ZnSn0.375Ge0.625As2 (I-42d), random alloy | r2SCAN+rVV10 | formation energy: -0.22 eV per atom
Zn0.5Fe0.5V2O4 (I4_1/a), random mixed crystal | r2SCAN+U | formation energy: -2.29 eV per atom